LAK predicts that an O vacancy in a stack of amorphous Al$_2$O$_3$ sandwiched between TaN(001) electrodes (7.1 angstrom from the electrode's outer atomic plane at interface no. 1, inside non-crystalline Al$_2$O$_3$, bonding partners 3 Al, 8.0×10¹³ per square centimetre) (remark: one site in one model; not checked against measurements) has a defect formation energy for electrons exchanged with the electrode Fermi level, with respect to O$_2$ molecules of 6.72 eV and a ΔE(O: this site → nearer interface), negative if favorable of 1.32 eV. transition-state theory on rev-vdW-DF2//r2SCAN+rVV10 gives the etch step (*Si)2SiF2 + HF(g) + HF(g) → (*Si)SiF3 + *SiH + HF(g) (HF breaking the Si-Si back bond, with a second HF as the proton's relay; once the site has reacted with 1 HF) on Si(111):H with one H per top Si (periodic surface cell, 1.15 nm² in area) (remark: r2SCAN+rVV10 missed its lab check on barriers) a log10 of the rate constant (s⁻¹) from the adsorbed state at 25 °C of -9.5, a log10 of the rate constant (s⁻¹) from the adsorbed state at 250 °C of -0.2 and a log10 of the rate constant (s⁻¹) from the adsorbed state at 600 °C of 4.8. r2SCAN ΔSCF on r2SCAN+rVV10 geometries predicts that a C atom (bonded to 3 C and Ru; one of 2 alike) of intact adsorbed tricarbonyl(2,3-dimethylbutadiene)ruthenium on pristine Mo(110) (surface coverage 0.89 nm⁻²) (remark: not checked against measurements; at best metastable, as a reacted form is lower; a charge-transfer final state, so the main line may lie higher) has a core-level C 1s binding-energy shift (relative to C bonded to 3 C and Ru in gaseous Ru(dmbd)(CO)3, after adding the adsorbate-free surface's work function) of -1.46 eV and a final-state (screening) part of the C 1s shift (relative to C bonded to 3 C and Ru in gaseous Ru(dmbd)(CO)3, after adding the adsorbate-free surface's work function) of -1.94 eV. HSE06 band edges on the r2SCAN+rVV10 line-up predicts that a short-circuited Mo(110)/wurtzite Al$_{0.67}$Sc$_{0.33}$N(0001)/Mo(110) capacitor (6-cation-plane alloy film, zigzag-chain minority-cation order, Mo (bcc) strained to match, abrupt contacts, single-domain state) (remark: this method missed its lab check; the film is so thin that its interfaces distort its middle) has an n-type SBH (polarization away from the interface) of 1.25 eV, an electron injection barrier at the electrode to which the polarization points of 1.76 eV, a p-type Schottky barrier with polarisation pointing away from the interface of 2.93 eV and a Φ$_p$ (P pointing toward the interface) of 2.43 eV. DFT (PBEsol) predicts that a single Mo adatom on Cu(100) with Mo in a quarter of its top layer (remark: not checked against measurements; a lower route may have been missed; the added element's arrangement is assumed) has an adatom migration barrier for hopping in the most favourable direction of 1.038 eV and an adatom–surface atom exchange barrier, E$_{ex}$ of 0.305 eV. ωB97M-V//ωB97X-D3(BJ) predicts that the process MoS(g) + e⁻ → Mo(g) + S⁺(g) + 2e⁻ (remark: not checked against measurements) has a thermodynamic threshold energy at 0 K of 14.03 eV. r2SCAN+rVV10 predicts that In-Ta co-doped m-ZrO$_2$ (P21/c), 3.12 cat% In and 3.12 cat% Ta (zero pressure, one Zr$_{30}$InTaO$_{64}$ SQS) has a mass per unit volume of 6.023 g/cm³ and an effective polar phonon frequency ω$_{eff}$ of 347 cm-1. LAK + Boltzmann transport with a constant relaxation time predicts that CoSb$_2$ in Pnnm (r2SCAN cell and atomic positions, with b > a > c) (remark: the same calculation in r2SCAN missed its lab check on Hall coefficients for a constant mean free path; a component's sign depends on the scattering that is assumed; so anisotropic that a polycrystal's value can lie far from the mean) has a normal Hall coefficient at 295 K (low field along a, negative for n-type conduction) of -1.22 ×10⁻¹⁰ m³/C, an ordinary Hall coefficient R$_0$ at 295 K in a weak field parallel to b (negative for electron-like carriers) of -1.35 ×10⁻¹⁰ m³/C, a low-field ordinary Hall coefficient R$_H$ at 295 K for B ∥ c of 10.2 ×10⁻¹⁰ m³/C and a direction-averaged initial slope dρ_H/dB of the ordinary Hall resistivity at 295 K (negative if electron-like) of 2.55 ×10⁻¹⁰ m³/C. LAK on r2SCAN geometries gives an O atom (neighbours Zn at 1.90 Å (which has 4 O), Zn at 1.92 Å (3 O), Zn at 2.13 Å (5 O), Zn at 2.16 Å (5 O); 3.42 Å from the defect) at an O vacancy (charge +1; the missing O was bonded to 1 In and 3 Zn; nearest metals Zn at 1.8 Å, Zn at 2.0 Å, Zn at 2.4 Å, In at 2.6 Å and Zn at 3.1 Å) in amorphous InZnO_x (In/Zn = 1/3) (remark: not checked against measurements; a learned potential made the glass; it may ionize in a larger cell; this form is never the stable one in HSE06) an oxygen-17 isotropic hyperfine coupling (HFC) of -21.3 MHz, a ¹⁷O HFC tensor principal value of least magnitude of -14.4 MHz, an intermediate-magnitude principal component of the oxygen-17 hyperfine interaction of -14.5 MHz and a ¹⁷O hyperfine principal value (largest in magnitude) of -34.8 MHz. HSE06 ΔSCF gives an O atom (bonded to 1 H at 1.00 Å and 2 Al at 1.80 to 1.83 Å; bonded to the added H; 2.0 Å into the amorphous Al2O3 from the interface) at an O vacancy with added 2 H (charge +4; 0.3 Å into the amorphous In3GaZn2O8 from the interface) in a stack of Al$_2$O$_3$ on In$_3$GaZn$_2$O$_8$ (both amorphous) (remark: atoms' shifts narrowly missed their lab check; one small model of the interface; includes a wider rearrangement of the stack; the passivant doesn't stay bonded at the defect; a lower structure may be missing) a ΔBE (O 1s, same atom, with defect minus without) of 3.59 eV. CCSD(T)//ωB97X-D3(BJ) predicts that the gas-phase dissociative ionization e⁻ + MnMe(CO)2 → MnMe(CO)⁺ + CO + 2 e⁻ (remark: not checked against measurements) has a thermodynamic threshold energy at 0 K of 6.88 eV. r2SCAN-D4//ωB97X-D3(BJ) gives the gas-phase dissociative electron attachment e⁻ + TiCp2 → TiCp⁻ + Cp (remark: not checked against measurements; a ground state's spin is unsure; an electronic state is unsure) a thermodynamic threshold energy at 0 K of 4.30 eV. PBE0-D3(BJ) gives the gas-phase reaction GaCl2(NiPr2) → GaCl2(NHiPr) + propene (remark: not checked against measurements) a ΔH$_{rxn}$ at 298 K of 76.1 kJ/mol and a reaction entropy change at 298 K, 1 bar of 196 J/(mol K). HSE06 ΔSCF on r2SCAN+rVV10 geometries gives a C atom (bonded to 3 H and O) of intact adsorbed SiMe3(OMe) on bare α-Al2O3(0001) (coverage 0.73 per nm²) (remark: its lab check passed, but had no case like this; at best metastable, as a reacted form is lower) an E$_B$(C 1s) (adsorbate-free surface E$_{vac}$ = 0, calibrated to one experimental line) of 292.25 eV. DFT (PBEsol) predicts that Mg incorporated on the Ga sublattice (Mg$_\text{Ga}$) in zinc-blende GaSb in F$\bar{4}$3m (net charge -1 e) (remark: the host's gap nearly or wholly closes in this functional) has a stretching force constant between magnesium and each of its 4 nearest antimony atoms of 4.6 eV/Å². r2SCAN+rVV10 with HSE06 band edges predicts that Ca incorporated on the W sublattice (Ca$_\text{W}$) in 2H-S$_2$W (at the chemical-potential limit giving the lowest formation energy, Δμ(Ca) = -4.95 eV, Δμ(W) = -2.74 eV (elemental references)) (remark: not checked against measurements) has a formation energy in the 0 charge state with the Fermi level at the valence band maximum of 4.79 eV, a formation energy in the -1 charge state with the Fermi level at the valence band maximum of 5.07 eV, a formation energy in the -2 charge state with the Fermi level at the valence band maximum of 5.90 eV and a defect formation energy with E$_F$ halfway between the VBM and CBM of 4.28 eV. optB88-vdW//r2SCAN+rVV10 predicts that tricarbonyl(1,3-cyclohexadiene)ruthenium adsorbed on a full inhibitor layer of acetylacetone (enol) (bound by Hacac + NH2* → C5H7O2* + NH3; 3.4 per nm²) on amorphous Si$_3$N$_4$ with surface densities of 4.3 NH$_2$ and 4.3 NH per nm² (1.16 nm² of surface per supercell) (remark: not checked against measurements; one patch of a glass that a learned potential made; the slab has a lower form) has a non-dissociative adsorption energy (negative if bound) of -0.79 eV. RPBE//rev-vdW-DF2 gives the reaction 39 NiSi(s) + Ni(iPr-amd)2(g) → 20 Ni2Si(s) + Si3N4(s) + 16 SiC(s) + 17 H2(g) (iPr-amd: N,N'-diisopropylacetamidinate) (remark: this method missed its lab check, putting depositions too far uphill) a reaction energy (electronic) of -1.20 eV, a reaction free energy at 200 °C with each gas at 1 bar of -13.12 eV, a reaction free energy at 300 °C with each gas at 1 bar of -14.86 eV and a reaction free energy at 400 °C with each gas at 1 bar of -16.57 eV. PBEsol on r2SCAN+rVV10 geometries predicts that paired Al_Hf and V_O at the 180° DW on (010) in o-Hf$_{0.5}$Zr$_{0.5}$O$_2$ (Pca2_1) (tetragonal pattern preserved, polar layers aligned, layered cation ordering along c, charge state +1, defect at (0, 0, 0) and (0.25, -0.25, 0.25) in the nonpolar parent cell, 3-fold coordinated O site, one defect per 53 Å² of wall area) (remark: not checked against measurements; the defect partly reverses its neighbours; uncorrected for its images' field, which can attract the wall) has an abs(ΔE) between the two domains of 0.638 eV. optB88-vdW//rev-vdW-DF2 predicts that the loss of one F atom from adsorbed Al(C$_2$H$_5$)F$_2$ to the Al/Co-terminated CoAl(110) surface, leaving Al(C$_2$H$_5$)F* and F* (remark: this method puts whole depositions too far uphill) has a reaction energy at infinite separation of the adsorbed species of 0.59 eV. DFT (r2SCAN) predicts that an O atom (neighbours In at 2.06 Å (which has 6 O), In at 2.08 Å (5 O), In at 2.09 Å (5 O); 2.51 Å from the defect) at interstitial H (charge 0; as H on metal; nearest metals Ga at 2.2 Å, Ga at 2.9 Å, In at 3.1 Å, Ga at 3.3 Å and Ga at 3.3 Å) in amorphous InGaO_x (In/Ga = 1/5) (remark: a learned potential made the glass; the structure isn't a minimum in HSE06; this form is never the stable one in HSE06) has an oxygen-17 isotropic hyperfine coupling (HFC) of -21.4 MHz, a ¹⁷O HFC tensor principal value of least magnitude of -15.8 MHz, an intermediate-magnitude principal component of the oxygen-17 hyperfine interaction of -16.0 MHz and a ¹⁷O hyperfine principal value (largest in magnitude) of -32.3 MHz. DFT (r2SCAN) predicts that the SESF on the (111) plane of Cu$_3$Pd in Pm$\bar{3}$m (formed by 1/3[$\bar{1}$$\bar{1}$2] slip on both of two consecutive planes) (remark: this method missed its lab check) has a fault energy per unit area of 10.8 mJ/m². hybrid DFT (HSE06) gives polar orthorhombic (Pca21) HfO2 with Zr on 75% of the cation sites (stress-free, one quasi-random Zr24Hf8O64 cell) (remark: not checked against measurements) a ⟨ε$_∞$⟩ of 4.62. r2SCAN with HSE06 band edges gives Gd incorporated on the Si sublattice (Gd$_\text{Si}$) in β-CSi (remark: this method missed its lab check on levels) a zero-phonon line energy E$_{ZPL}$ for capture of a hole by the defect with charge -1 of 1.21 eV, a Franck-Condon shift d$_{FC}$ for capture of a hole by a center of charge -1 of 0.40 eV, a ⟨ħω⟩ (h⁺ capture, initial q = -1) of 41 meV, a Huang–Rhys factor (lower bound) for hole capture in the -1 charge state of 9.9, a classical barrier for nonradiative hole capture in charge state -1 of 0.40 eV and a PL FWHM (300 K, hole capture, initial charge -1) of 0.37 eV.